{"formula": "ordered Na0.5K0.5In0.5Ga0.5F3", "sg": "F-43m", "xc": "r2SCAN", "average electron effective mass [m₀]": 0.70}
{"formula": "ordered Sr0.75Ca0.25O2", "sg": "P2", "xc": "mTASK", "average electron effective mass [m₀]": 1.31}
{"formula": "As1 Cu1 K1 Na1", "sg": "Ama2", "xc": "r²SCAN+D3(BJ)", "average electron effective mass [m₀]": 0.37}
{"formula": "LiLuRuH6", "sg": "F-43m", "xc": "r2SCAN", "average electron effective mass [m₀]": 0.65}
{"formula": "Rb1 Se2 Ta1", "sg": "P-6m2", "xc": "HSE06", "average electron effective mass [m₀]": 0.56}
{"formula": "Be1 Cd2 Se1 Te2", "sg": "P3m1", "xc": "PBEsol", "average electron effective mass [m₀]": 0.09}
{"formula": "Au1 B1 S2", "sg": "I-42d", "xc": "r2SCAN", "average electron effective mass [m₀]": 0.23}
{"formula": "Rb2PbAs2", "sg": "Ibam", "xc": "PBEsol", "average electron effective mass [m₀]": 0.14}
{"formula": "LaGaOTe2", "sg": "Pca21", "xc": "r2SCAN", "average electron effective mass [m₀]": 0.67}
{"formula": "Fr2 I6 In1 Tl1", "sg": "Fm-3m", "xc": "HLE16", "average electron effective mass [m₀]": 0.36}
{"formula": "Ag1 In1 Mg1 S3", "sg": "Cm", "xc": "PBEsol", "average electron effective mass [m₀]": 0.15}
{"formula": "Cd2 F6 Mg1", "sg": "P-31m", "xc": "r²SCAN+rVV10", "average electron effective mass [m₀]": 0.49}